Calculated properties

HSE06 hybrid DFT predicts that ruthenium rhodium telluride (RuRhTe$_4$) (space group P2$_1$/c) has a DOS within ~0.4 eV of E$_F$ of 0.455 states/eV per atom.
HSE06 hybrid DFT predicts that MgIn4Ga4 (space group I4/mmm) has a DOS within ~0.4 eV of E$_F$ of 0.356 states/eV per atom.